At the r2SCAN+SOC level, CaTlSbCl6 (space group P312) shows a harmonic average of the effective mass of holes over crystal directions of 1.499 mₑ.
According to HSE06+D3(BJ), triclinic ordered InSe₂.₅S₀.₅ (space group P1) has a harmonic average of the effective mass of holes over crystal directions of 0.853 mₑ, a Voigt–Reuss–Hill shear modulus of 13.08 GPa, a VRH-averaged elastic modulus E of 33.33 GPa, a max. Γ phonon freq. (computed cell) of 312.7 1/cm, a formation energy referenced to the P1 phases of InSe₃ and InS₃ of -5.890 meV per atom and an isotropic Poisson ratio (VRH) of 0.274.